Simulation summary

When a Te_As center in PtSi3As2 (space group P1) (crystallographic site 1a located at 0.44, 0.69, 0.31) is calculated with HSE06 (remark: further charges may be stable), the transition level above valence band (+1/0) is 0.76 eV and the transition level below conduction band (+1/0) is 0.00 eV.

We ran HSE06 on Al_Zr-F_O in monoclinic ZrO2 and found that its transition level above valence band (+1/0) is 0.45 eV and its transition level below conduction band (+1/0) is 4.76 eV.

When Zr on In's site in In2S3 (space group R-3c) is calculated with DD-RSH-CAM (remark: further charges may be stable), the transition level above valence band (+1/0) is 1.57 eV and the transition level below conduction band (+1/0) is 0.00 eV.

When a Pr_K center in KH3Se2O8 (space group P21/c) is calculated with r2SCAN with HSE06 band edges (remark: further charges may be stable; 4f levels left out), the transition level above valence band (+2/0) is 2.72 eV and the transition level below conduction band (+2/0) is 3.11 eV.